Calculated properties

HSE06 gives Ca2NH (P-3m1) (on the lattice of Ca2NF) a theoretical Eg (direct) of 2.763 eV. HSE06@PBE gives a free-standing 2D crystal of PbSnS2 (biaxial in-plane strain ε = +0.75%) a theoretical Eg (direct) of 2.006 eV. HSEsol gives rhombohedral ScGaO3 (R32, no. 155) (external pressure of 16 GPa) a theoretical Eg (direct) of 5.875 eV. HSE06@PBE predicts that orthorhombic CdAgPO4 (Cmcm, no. 63) (ε_biax = -1.5% in the (001) plane) has a theoretical Eg (direct) of 3.674 eV.